DFT results

We ran DFT-r2SCAN on HfTaPS (Imm2, orthorhombic) and found that its bulk modulus is 184 GPa.
We ran r2SCAN+rVV10 on LaOTe2 (Cmcm, orthorhombic) and found that its bulk modulus is 50 GPa.
We ran r2SCAN+U on NaFePdO4 (P2/m, monoclinic) and found that its bulk modulus is 83 GPa.
We ran DFT-r2SCAN on AlB4P4N (R3m, rhombohedral) and found that its bulk modulus is 172 GPa.
We ran r2SCAN+U on LiFeInWO6 (P1, triclinic) and found that its bulk modulus is 147 GPa.
We ran DFT-r2SCAN on InAlN2 (Pna2_1, orthorhombic) and found that its bulk modulus is 174 GPa.
When Li3O(NO3) (P6_3/mmc, hexagonal) is calculated with r2SCAN+rVV10, the bulk modulus is 46 GPa.
We ran r2SCAN+D4 on AlSiSe (R-3m, rhombohedral) and found that its bulk modulus is 37 GPa.
When BaNi7Al4Ti2O18 (P-1, triclinic) is calculated with r2SCAN+U, the bulk modulus is 167 GPa.
When Sn2GeI6 (R-3, rhombohedral) is calculated with r2SCAN+rVV10, the bulk modulus is 16 GPa.
We ran DFT-r2SCAN on Li4Ti3S8 (R-3m, rhombohedral) and found that its bulk modulus is 54 GPa.
We ran r2SCAN+U on RbAlV3O8 (Cm, monoclinic) and found that its bulk modulus is 165 GPa.
We ran DFT-r2SCAN on BeSi2B2 (Pnma, orthorhombic) and found that its bulk modulus is 152 GPa.
When CaSn4Te5 (P4/nmm) is calculated with r2SCAN+rVV10, the bulk modulus is 45 GPa.
We ran r2SCAN+D4 on La2Al2TeSe5 (Amm2) and found that its bulk modulus is 71 GPa.
When Sc3GeB (Pm-3m, cubic) is calculated with DFT-r2SCAN, the bulk modulus is 89 GPa.